DFT results

[r2SCAN+rVV10] AgSn2GeTe4 (P2/m): Fermi-level DOS projected onto Ag 4d orbitals (per eV per Ag atom) = 0.077, Fermi-level DOS projected onto Sn 5s orbitals (per eV per Sn atom) = 0.17, Fermi-level DOS projected onto Sn 5p orbitals (per eV per Sn atom) = 0.083, Fermi-level DOS projected onto Ge 4s orbitals (per eV per Ge atom) = 0.057, Fermi-level DOS projected onto Ge 4p orbitals (per eV per Ge atom) = 0.11, Fermi-level DOS projected onto Te 5s orbitals (per eV per Te atom) = 0.011
[HSE] RbCdRuBr6 (C2): calculated band gap = 1.97 eV
[r²SCAN] CaRu2B2 (C2/c): formation energy from the elements = -0.41 eV atom⁻¹
[r²SCAN] Fe2Ni6Ir (C2/m): magnetization = 1.25 T, spin polarization ratio at the Fermi level = -59 %
[r²SCAN] Ba3OsN3 (P63/m) (remark: With all its spins parallel, the crystal lies 52 meV per spin above this order in r2SCAN, which is far more than in the model. So its spins don't follow the model, and none of these values can be relied on): asymptotic Curie temperature = -177 K
[r²SCAN] IrZn2Al (I4/mmm): occupation n_5d per Ir atom = 8.5, occupied Ir 5d band centre relative to E_F = -3.01 eV, occupation n_3d per Zn atom = 9.9, occupied Zn 3d band centre relative to E_F = -7.87 eV, occupation n_3p per Al atom = 2.7, occupied Al 3p band centre relative to E_F = -4.96 eV
[r²SCAN] BaPdZnIn2 (P4/nmm): ε′(633 nm) = -13, optical dielectric constant (imaginary part, 633 nm) = 14
[r2SCAN+rVV10 shifted to the HSE06 gap] CsNbBr6 (C2/c): refractive index at 589 nm for light polarized nearly perpendicular to the ab plane = 2.56, b-axis refractive index at 589 nm = 2.67, refractive index at 589 nm in a direction 6° from the a axis = 2.73